Calculated properties

Within r²SCAN, a (105)-oriented surface of Zn3Ag4 in I4/mmm, No. 139 is found to have a work function of 4.41 eV. As measured, TaB (Cmcm) has a work function of 2.89 eV. A (041)-oriented surface of tantalum monoboride in Cmcm, No. 63 was studied in r²SCAN, where its work function equals 4.65 eV.